Computed values

Q: What does r2SCAN give for an O atom (bonded to 1 In, 1 Ga and 2 Zn; 3.98 Å from the defect) at interstitial H (charge -1; as a hydroxyl; nearest metals Ga at 2.4 Å, Zn at 2.6 Å, In at 2.6 Å, Ga at 3.0 Å and Ga at 3.1 Å) in amorphous InGaZnO$_{4}$ with a low mass density of 4.75 g cm⁻³ (remark: such values missed their lab check; a learned potential made the glass; metals trap two of the electrons, and in HSE06 such forms are almost never as stable as charge +1; includes a lasting rearrangement of the glass; the sign means little, as η is near 1)?
A: The ¹⁷O quadrupole coupling constant (C_Q) is 1.75 MHz and the quadrupolar asymmetry parameter η$_{Q}$ is 0.95.